Simulation summary

Task: estimate the r2SCAN+SOC result for Ba2Ir2BGe2 (C2/m).
Answer: near-Fermi-level density of states (DOS, window half-width ≈ 0.2 eV) 0.336 states/eV per atom

Q: What does HSE give for tetragonal Sr$_{2}$TcO$_{4}$ (I4/mmm, #139)?
A: The near-Fermi-level density of states (DOS, window half-width ≈ 0.2 eV) is 0.184 states/eV per atom.

Q: What does MS-B86bl give for the monoclinic Mg$_{4}$In$_{3}$Ga$_{2}$ (110) surface (C2/m, #12) (8.0 Å film) (remark: doubtful: the cells may differ in a second way, such as a distortion that only some of them made, so their differences needn't come from the stated change)?
A: The near-Fermi-level density of states (DOS, window half-width ≈ 0.2 eV) is 0.352 states/eV per atom.

Q: What does MS-B86bl give for the (100) surface of SrPdAgAs2 (P4/nmm) (8.8 Å film)?
A: The near-Fermi-level density of states (DOS, window half-width ≈ 0.2 eV) is 0.339 states/eV per atom.

Q: What does MS1 give for the tetragonal Y$_{5}$SiSe$_{4}$ (100) surface (I4/m, #87) (9.0 Å film)?
A: The near-Fermi-level density of states (DOS, window half-width ≈ 0.2 eV) is 0.421 states/eV per atom.

Q: What does r²SCAN give for the orthorhombic MnAu$_{2}$Sn$_{6}$ (001) surface (Immm, #71) (7.1 Å film)?
A: The near-Fermi-level density of states (DOS, window half-width ≈ 0.2 eV) is 0.580 states/eV per atom, the spin polarization near the Fermi level is -22.94 % and the maximum local spin moment is 3.288 μ_B.

Task: estimate the r2SCAN+SOC result for Rh5Cu (P4/mmm).
Answer: near-Fermi-level density of states (DOS, window half-width ≈ 0.2 eV) 1.272 states/eV per atom

Task: estimate the TM result for rhombohedral Cu$_{2}$MoBr$_{6}$ (R$\bar{3}$, #148).
Answer: near-Fermi-level density of states (DOS, window half-width ≈ 0.2 eV) 0.534 states/eV per atom, spin polarization near the Fermi level 97.88 % and maximum local spin moment 1.936 μ_B